First-principles data

formula & space group & method & remark & paramagnet's power factor at 600 K by DMFT [μW/(cm K²)] & paramagnet's electronic thermal conductivity at 600 K by DMFT [W/(m K)] \\
\hline
CrMnSi$_{4}$ & P4/mmm & r2SCAN+DMFT at 600 K with a fixed double counting & with mostly assumed scattering & 2.5 & 5.9 \\